Computed values

## Zr6RuZn (space group I4/mmm)
DFT-r2SCAN results
real part of the relative permittivity at 633 nm: -5.1
ε″(633 nm): 27

## CaZn5Al2 (space group Immm)
DFT-r2SCAN results
real part of the relative permittivity at 633 nm: -1.8
ε″(633 nm): 22